{"formula": "CaTaN2", "sg": "R-3m, no. 166", "xc": "r2SCAN", "volume [Å³ per atom]": 12}
{"formula": "Sc4As3Se", "sg": "P-3m1, no. 164", "xc": "r2SCAN", "bulk modulus [GPa]": 89}
{"formula": "NaCaSbO4", "sg": "P2_1/c, no. 14", "xc": "r2SCAN", "shear modulus [GPa]": 43, "Young's modulus [GPa]": 108}
{"formula": "ScZr2TaSnC3", "sg": "P6_3mc, no. 186", "xc": "r2SCAN", "net moment [μB per atom]": 0.0}